Simulation summary

crystal  space group  case  method  remark  bulk resistivity at room temperature [micro-ohm cm]  measured
tetragonal Ge2 La1 Pt1 Si1  I4mm, tetragonal  constrained to the LaNiGe2Si lattice  DFT (PBEsol)  -  18.8  -
HfNb2Mo3  Cmmm  -  DFT (PBEsol)  -  12.2  -
tetragonal Al1 Hf1 In1 Ti1  P4mm, tetragonal  -  DFT (PBEsol)  -  21.9  -
tetragonal Cu1 Nb1 Zn2  P4/mmm, tetragonal  -  r2SCAN meta-GGA  -  9.2  -
tetragonal Hf1 Ni2 Si2  I4/mmm, tetragonal  uniaxial strain ∥ [001]: +2%  r2SCAN meta-GGA  -  12.2  -
LaPt2Zn2  P4/mmm  -  r2SCAN meta-GGA  -  20.1  -
TiIn  P21/m  -  DFT (PBEsol)  doubtful: it relaxed to a cell whose proportions differ from the given one's by over 8%  36.0  -
hexagonal close-packed Mg  -  uniaxial strain ∥ [11-20]: -1.2%  DFT (PBEsol)  -  3.8  unstrained Mg (P63/mmc): resistivity 4.35 μΩ cm (293 K, electrical conductivity)
orthorhombic As1 Hf1 P2 Ta2  Amm2, orthorhombic  -  DFT (PBEsol)  -  53.7  -
RuCu7  Fm-3m  -  DFT (PBEsol)  -  15.7  -
Ni2PdSn  Cmcm  -  DFT (PBEsol)  -  11.5  -
tetragonal Ag1 Ru1 Zn2  P4/mmm, tetragonal  -  DFT (PBEsol)  -  6.2  -